Computed values

ωB97X-D3(BJ) run on gaseous Ti(tBu)(OMe)3⁻, doublet, anion of: (tert-butyl)trimethoxotitanium finished: lowest Hirshfeld spin population on one methoxo ligand = 0.01, highest Hirshfeld spin population on one methoxo ligand = 0.04